First-principles data

Task: estimate the r2SCAN+rVV10 result for Sb_S (site 3 of 5) in Sn4PtS10 (P-3m1, #164) (1 in 30) (remark: doubtful: the moment doesn't fit the electron count, so bands are partly filled on this k-mesh).
Answer: net spin magnetic moment per cell 0.750 μB and largest local spin magnetic moment μ_spin 0.213 μB